First-principles data

- low-density a-InGaZnO4 model with ρ = 5.24 g·cm⁻³, O atom (bonded to 1 Ga and 2 Zn; 3.07 Å from the defect) at an O vacancy (charge +2; the missing O was bonded to 2 Ga and 1 Zn; nearest metals Zn at 2.8 Å, Ga at 3.0 Å, Ga at 3.1 Å, Ga at 3.1 Å and Zn at 3.1 Å): LAK on r²SCAN geometries (remark: such values missed their lab check; a learned potential made the glass; includes a lasting rearrangement of the glass; the sign means little, as η is near 1) ¹⁷O quadrupolar coupling constant C_Q -4.85 MHz
- In-Ga-Zn oxide (amorphous, 1:1:2 metal atomic ratio), O atom (bonded to 1 Ga and 2 Zn at 1.80 to 1.97 Å), defect-free, melt-quenched sample 1: HSE06 on r²SCAN geometries (remark: such values missed their lab check; a learned potential made the glass) ¹⁷O quadrupolar coupling constant C_Q 3.41 MHz
- amorphous In-Ga-Zn oxide (In:Ga:Zn = 3:1:2), O atom (bonded to 3 In and 1 Zn; 3.29 Å from the defect) at interstitial H (charge +1; as a hydroxyl; nearest metals Zn at 2.4 Å, In at 2.7 Å, In at 2.7 Å, In at 2.7 Å and Ga at 3.4 Å): r²SCAN (remark: such values missed their lab check; a learned potential made the glass) ¹⁷O quadrupolar coupling constant C_Q 3.55 MHz, asymmetry parameter of the nuclear quadrupole interaction 0.42
- In-Ga-Zn oxide (amorphous, 1:2:1 metal atomic ratio), O atom (bonded to 2 In and 1 Ga; 3.50 Å from the defect) at interstitial H (charge +1; as a hydroxyl; nearest metals In at 2.7 Å, Ga at 2.9 Å, In at 2.9 Å, Ga at 3.2 Å and Ga at 3.3 Å): LAK on r²SCAN geometries (remark: such values missed their lab check; a learned potential made the glass; includes a lasting rearrangement of the glass) ¹⁷O quadrupolar coupling constant C_Q -4.05 MHz
- In-Ga-Zn oxide (amorphous, 2:1:1 metal atomic ratio), O atom (bonded to 3 In and 1 Zn; 3.14 Å from the defect) at interstitial H (charge +1; as a hydroxyl; nearest metals Zn at 2.4 Å, In at 2.6 Å, Zn at 2.6 Å, Ga at 2.7 Å and In at 2.8 Å): r²SCAN (remark: such values missed their lab check; a learned potential made the glass; includes a lasting rearrangement of the glass) ¹⁷O quadrupolar coupling constant C_Q -2.27 MHz, asymmetry parameter of the nuclear quadrupole interaction 0.81
- amorphous In-Zn-O with In:Zn = 1:5, O atom (bonded to 5 Zn; 3.56 Å from the defect) at interstitial H (charge +1; as a hydroxyl; nearest metals Zn at 2.4 Å, Zn at 2.5 Å, Zn at 2.5 Å, Zn at 2.6 Å and Zn at 2.7 Å): HSE06 on r²SCAN geometries (remark: such values missed their lab check; a learned potential made the glass; includes a lasting rearrangement of the glass) ¹⁷O quadrupolar coupling constant C_Q 1.42 MHz
- amorphous In-Ga-Zn oxide (In:Ga:Zn = 2:1:2), O atom (of a hydroxyl; neighbours Zn at 2.03 Å (which has 5 O), In at 2.10 Å (5 O), Zn at 2.32 Å (6 O); H at 0.990 Å; 0.99 Å from the defect) at an O vacancy holding two H (charge +2; as one H on metal and a hydroxyl; the missing O was bonded to 3 In and 1 Ga; nearest metals Ga at 1.8 Å, In at 2.3 Å, In at 2.5 Å, In at 2.5 Å and Ga at 3.6 Å): r²SCAN (remark: such values missed their lab check; a learned potential made the glass; the sign means little, as η is near 1) ¹⁷O quadrupolar coupling constant C_Q -4.97 MHz, asymmetry parameter of the nuclear quadrupole interaction 1
- In-Ga-Zn oxide (amorphous, 5:1:3 metal atomic ratio), O atom (bonded to 3 In and 1 Zn; 3.80 Å from the defect) at an O vacancy holding two H (charge +2; as one H on metal and a hydroxyl; the missing O was bonded to 2 In and 1 Zn; nearest metals In at 2.0 Å, In at 2.1 Å, Zn at 2.3 Å, In at 3.2 Å and Zn at 3.3 Å): LAK on r²SCAN geometries (remark: such values missed their lab check; a learned potential made the glass) ¹⁷O quadrupolar coupling constant C_Q -2.24 MHz
- amorphous In-Ga oxide (In:Ga = 1:1), O atom (bonded to 2 In and 2 Ga; 2.60 Å from the defect) at interstitial H (charge -1; as H on metal; nearest metals Ga at 1.6 Å, In at 1.8 Å, Ga at 3.3 Å, In at 3.3 Å and In at 3.5 Å): LAK on r²SCAN geometries (remark: such values missed their lab check; a learned potential made the glass; usually not the lowest form at this charge; includes a lasting rearrangement of the glass) ¹⁷O quadrupolar coupling constant C_Q 1.88 MHz
- In-Ga-Zn oxide (amorphous, 1:3:6 metal atomic ratio), O atom (bonded to 4 Zn; 3.04 Å from the defect) at interstitial H (charge +1; as a hydroxyl; nearest metals Zn at 2.5 Å, In at 2.5 Å, Zn at 2.8 Å, In at 2.8 Å and Zn at 2.8 Å): LAK on r²SCAN geometries (remark: such values missed their lab check; a learned potential made the glass) ¹⁷O quadrupolar coupling constant C_Q 1.70 MHz
- In2O3 (amorphous), O atom (bonded to 3 In; 1.68 Å from the defect) at interstitial H (charge -1; as a hydroxyl; nearest metals In at 2.6 Å, In at 2.6 Å, In at 2.8 Å, In at 2.9 Å and In at 3.0 Å): LAK on r²SCAN geometries (remark: such values missed their lab check; a learned potential made the glass; it may ionize in a larger cell; metals trap two of the electrons, and in HSE06 such forms are almost never as stable as charge +1; includes a lasting rearrangement of the glass) ¹⁷O quadrupolar coupling constant C_Q 4.59 MHz
- amorphous In-Zn oxide (In:Zn = 5:1), O atom (bonded to 4 In at 2.18 to 2.26 Å), defect-free, quenched sample 1: LAK on r²SCAN geometries (remark: such values missed their lab check; a learned potential made the glass) ¹⁷O quadrupolar coupling constant C_Q 1.42 MHz
- Ga2O3 (amorphous), O atom (bonded to 3 Ga; 3.14 Å from the defect) at an O vacancy holding one H (charge -1; as H on metal; the missing O was bonded to 3 Ga; nearest metals Ga at 1.7 Å, Ga at 1.9 Å, Ga at 2.3 Å, Ga at 3.4 Å and Ga at 3.6 Å): LAK on r²SCAN geometries (remark: such values missed their lab check; a learned potential made the glass; metals trap two of the electrons, and in HSE06 such forms are almost never as stable as charge +1) ¹⁷O quadrupolar coupling constant C_Q 5.38 MHz
- amorphous In-Ga-Zn oxide (In:Ga:Zn = 4:2:3), O atom (bonded to 2 In, 1 Ga and 1 Zn; 3.46 Å from the defect) at an O vacancy (charge +2; the missing O was bonded to 3 In; nearest metals In at 2.3 Å, In at 2.4 Å, In at 2.7 Å, Ga at 3.0 Å and Zn at 3.1 Å): r²SCAN (remark: such values missed their lab check; a learned potential made the glass; includes a lasting rearrangement of the glass) ¹⁷O quadrupolar coupling constant C_Q -2.99 MHz, asymmetry parameter of the nuclear quadrupole interaction 0.19
- In-Ga-Zn oxide (amorphous, 4:1:1 metal atomic ratio), O atom (bonded to 2 In, 1 Ga and 1 Zn; 3.90 Å from the defect) at interstitial H (charge -1; as H on metal; nearest metals In at 1.8 Å, In at 2.5 Å, In at 2.9 Å, Zn at 3.3 Å and Zn at 3.5 Å): LAK on r²SCAN geometries (remark: such values missed their lab check; a learned potential made the glass; usually not the lowest form at this charge; includes a lasting rearrangement of the glass) ¹⁷O quadrupolar coupling constant C_Q -1.91 MHz
- amorphous In-Ga-Zn oxide (In:Ga:Zn = 3:1:1), O atom (bonded to 3 In and 1 Zn; 2.86 Å from the defect) at an O vacancy holding two H (charge +2; as one H on metal and a hydroxyl; the missing O was bonded to 3 In and 1 Ga; nearest metals Ga at 1.7 Å, In at 2.3 Å, In at 2.6 Å, In at 2.9 Å and In at 3.3 Å): HSE06 on r²SCAN geometries (remark: such values missed their lab check; a learned potential made the glass; the sign means little, as η is near 1) ¹⁷O quadrupolar coupling constant C_Q 3.67 MHz
- amorphous In-Zn oxide (In:Zn = 2:1), O atom (bonded to 3 In and 1 Zn at 1.94 to 2.42 Å), defect-free, quenched sample 1: r²SCAN with semicore states (remark: such values missed their lab check; a learned potential made the glass) ¹⁷O quadrupolar coupling constant C_Q -2.92 MHz
- In-Ga-Zn oxide (amorphous, 2:2:1 metal atomic ratio), O atom (bonded to 2 In and 1 Ga; 3.90 Å from the defect) at interstitial H (charge -1; as H on metal; nearest metals Ga at 1.6 Å, In at 1.9 Å, Ga at 2.7 Å, Zn at 3.1 Å and Ga at 3.2 Å): r²SCAN (remark: such values missed their lab check; a learned potential made the glass; usually not the lowest form at this charge) ¹⁷O quadrupolar coupling constant C_Q 3.74 MHz, asymmetry parameter of the nuclear quadrupole interaction 0.81
- In-Ga-Zn oxide (amorphous, 1:1:4 metal atomic ratio), O atom (bonded to 4 Zn; 3.52 Å from the defect) at an O vacancy holding one H (charge -1; as H on metal; the missing O was bonded to 4 Zn; nearest metals Zn at 1.1 Å, Zn at 1.6 Å, Zn at 2.2 Å, Zn at 3.2 Å and Zn at 3.3 Å): r²SCAN (remark: such values missed their lab check; a learned potential made the glass; metals trap two of the electrons, and in HSE06 such forms are almost never as stable as charge +1; includes a lasting rearrangement of the glass) ¹⁷O quadrupolar coupling constant C_Q 3.91 MHz, asymmetry parameter of the nuclear quadrupole interaction 0.65
- amorphous In-Ga-Zn oxide (In:Ga:Zn = 1:4:1), O atom (bonded to 1 In and 2 Ga; 3.43 Å from the defect) at an O vacancy holding two H (charge +2; as one H on metal and a hydroxyl; the missing O was bonded to 3 Ga; nearest metals Ga at 1.8 Å, Ga at 2.4 Å, Ga at 2.8 Å, Ga at 2.9 Å and Ga at 3.1 Å): HSE06 on r²SCAN geometries (remark: such values missed their lab check; a learned potential made the glass; the sign means little, as η is near 1) ¹⁷O quadrupolar coupling constant C_Q 4.60 MHz
- In-Ga-Zn oxide (amorphous, 2:3:1 metal atomic ratio), O atom (bonded to 1 In, 1 Ga and 2 Zn; 3.98 Å from the defect) at an O vacancy holding one H (charge -1; as H on metal; the missing O was bonded to 1 In and 2 Ga; nearest metals Ga at 2.0 Å, In at 2.1 Å, Ga at 2.2 Å, Ga at 2.6 Å and Ga at 3.4 Å): LAK on r²SCAN geometries (remark: such values missed their lab check; a learned potential made the glass; it may ionize in a larger cell; metals trap two of the electrons, and in HSE06 such forms are almost never as stable as charge +1; the sign means little, as η is near 1) ¹⁷O quadrupolar coupling constant C_Q -2.89 MHz
- In-Ga-Zn oxide (amorphous, 5:1:6 metal atomic ratio), O atom (bonded to 2 In and 2 Zn at 1.94 to 2.18 Å), defect-free, melt-quenched sample 4: r²SCAN with semicore states (remark: such values missed their lab check; a learned potential made the glass) ¹⁷O quadrupolar coupling constant C_Q 1.10 MHz
- amorphous In-Ga oxide (In:Ga = 2:1), O atom (bonded to 1 In and 2 Ga; to 2 In and 1 Ga without the defect; 2.04 Å from the defect) at an O vacancy (charge +2; the missing O was bonded to 1 In and 2 Ga; nearest metals Ga at 2.3 Å, Ga at 2.4 Å, In at 2.4 Å, Ga at 3.1 Å and Ga at 3.1 Å): HSE06 on r²SCAN geometries (remark: such values missed their lab check; a learned potential made the glass; the structure isn't a minimum in HSE06; includes a lasting rearrangement of the glass) ¹⁷O quadrupolar coupling constant C_Q 5.30 MHz
- amorphous In-Zn-O with In:Zn = 1:1, O atom (neighbours Zn at 1.91 Å (which has 4 O), Zn at 1.93 Å (3 O), In at 2.19 Å (5 O), In at 2.41 Å (6 O); 3.43 Å from the defect) at an O vacancy (charge +2; the missing O was bonded to 2 In and 1 Zn; nearest metals In at 2.0 Å, In at 2.1 Å, Zn at 2.8 Å, Zn at 3.3 Å and Zn at 3.5 Å): HSE06 on r²SCAN geometries (remark: such values missed their lab check; a learned potential made the glass) ¹⁷O quadrupolar coupling constant C_Q 2.86 MHz, asymmetry parameter of the nuclear quadrupole interaction 0.31